Q: What does HSE06 give for monoclinic rubidium hydrosulfide in #11?
A: The average volume per atom is 27 A^3/atom.

Task: estimate the vdW-DF2 result for Cd3MgSeTe3 in R3m.
Answer: average volume per atom 37 A^3/atom

Q: What does r²SCAN give for hexagonal As$_2$NiTi$_6$ in #189?
A: The average volume per atom is 16 A^3/atom.

Q: What does HSE06 give for orthorhombic AlIn$_3$O$_4$ in #38?
A: The highest Γ-point phonon frequency of the simulation cell is 657.4 cm-1 and the energy relative to the composition-weighted average of InO and AlO in their I4/mmm forms is -15.94 meV atom⁻¹.

Task: estimate the PET-OMat-S (machine-learned potential) result for monoclinic CdSe$_4$Zn$_3$ in #6.
Answer: average volume per atom 25 A^3/atom

Q: What does MACE-MPA-0 (machine-learned potential) give for alpha-cristobalite silica in #92 ((001) in-plane biaxial strain of +1%)?
A: The energy difference ΔE with respect to the unstrained lattice is 0.602 meV atom⁻¹ and the average in-plane stress (σ$_{xx}$ + σ$_{yy}$)/2 (tensile > 0) is 0.619 GPa.

Q: What does HISS give for tetragonal vanadium diantimonide in #140 ((110) in-plane biaxial strain of -3%) (remark: without LO-TO splitting)?
A: The ω$_{max}$(Γ) is 306 cm-1.

Q: What does r²SCAN+D3(BJ) give for trigonal S$_2$Se$_4$Sn$_2$Ti in #164?
A: The average volume per atom is 24 A^3/atom.

Q: What does HSE06 give for orthorhombic Ni$_5$Tl in #65 (remark: doubtful: the cell isn't fully relaxed)?
A: The average volume per atom is 13 A^3/atom.

Q: What does HSE06+D3(BJ) give for SnPtS3Se in Cm (+1% uniaxial strain along [001])?
A: The calculated E$_g$ is 1.1 eV.

Task: estimate the LDA result for monoclinic As$_2$Ba in #15 (remark: doubtful: it includes the strain energy of another functional's geometry).
Answer: formation energy from the elements -0.8 eV per atom

Q: What does PBEsol give for Ba2ScBiO6 in R-3 (+1% biaxial strain in the (0001) plane) (remark: without LO-TO splitting)?
A: The ω$_{max}$(Γ) is 681 cm-1.

As measured, unstrained Y2C (R-3m) has a band gap of 0 eV (metallic, no gap).
Task: estimate the HSE06 result for anti-CdCl2-type diyttrium carbide ((0001)-plane biaxial strain: +1.6%, cell clamped out of plane).
Answer: calculated E$_g$ 0.0 eV

Q: What does r²SCAN give for Y2BiSbS6 in Pm?
A: The highest Γ-point phonon frequency of the simulation cell is 331.1 cm-1 and the energy relative to the composition-weighted average of YSbS$_3$ and YBiS$_3$ in their P21/m forms is -0.589 meV atom⁻¹.

Task: estimate the HISS result for orthorhombic PSeZr in #71.
Answer: average volume per atom 19 A^3/atom

Q: What does r²SCAN give for triclinic AgO$_3$SVZn in #1?
A: The calculated direct band gap is 1.847 eV.